At the r²SCAN+rVV10 level, an initially clean SrO-ended tetragonal SrTiO<sub>3</sub>(001) slab in which 5.0 O nm⁻² have each been replaced by 2 Br (surface area of 1.21 nm² per cell) (remark: a rebuilt layer, which a real surface needn't reach) shows a mean Bader charge before the modification (surface Ti bonded to 1 Br of the added atoms) of 2.32 e, a mean Bader charge after the modification (surface Ti bonded to 1 Br of the added atoms) of 2.28 e, a mean length of the intact back bonds to O before the modification (surface Ti bonded to 1 Br of the added atoms) of 1.957 Å and a mean length of the intact back bonds to O after the modification (surface Ti bonded to 1 Br of the added atoms) of 1.926 Å.

At the r²SCAN+rVV10 level, initially bare hexagonal La2O3(0001), after adsorbing 11.6 HBr per nm² (1.20 nm² cell) (remark: a rebuilt layer, which a real surface needn't reach) shows a mean Bader charge before the modification (lifted surface O bonded to 1 H of the added atoms) of -1.40 e, a mean Bader charge after the modification (lifted surface O bonded to 1 H of the added atoms) of -1.31 e, a mean length of the intact back bonds to La before the modification (lifted surface O bonded to 1 H of the added atoms) of 2.498 Å and a mean length of the intact back bonds to La after the modification (lifted surface O bonded to 1 H of the added atoms) of 2.531 Å.